| Compound | Case | Functional | Remark | Thermodynamic charge transition level ε(+3/+1) referenced to the In0.5Ga0.5As valence band maximum [eV] | Thermodynamic charge transition level ε(+2/+1) referenced to the In0.5Ga0.5As valence band maximum [eV] | Thermodynamic charge transition level ε(+1/0) referenced to the In0.5Ga0.5As valence band maximum [eV] | Thermodynamic charge transition level ε(+1/-1) referenced to the In0.5Ga0.5As valence band maximum [eV] | Thermodynamic charge transition level ε(0/-1) referenced to the In0.5Ga0.5As valence band maximum [eV] | Thermodynamic charge transition level ε(-1/-2) referenced to the In0.5Ga0.5As valence band maximum [eV] |
|---|---|---|---|---|---|---|---|---|---|
| As-vacancy defect near the Al2O3–In0.5Ga0.5As(001) (cation-terminated) interface | depth 2.0 Å in In0.5Ga0.5As from interface 1, upper cation-terminated In0.5Ga0.5As(001)/Al2O3 interface | hybrid DFT (HSE06) | one site in one model; one charge is only metastable; includes a wider rearrangement of the stack; this method missed its lab check | -0.44 | -1.09 | 0.71 | 0.63 | 0.55 | 1.93 |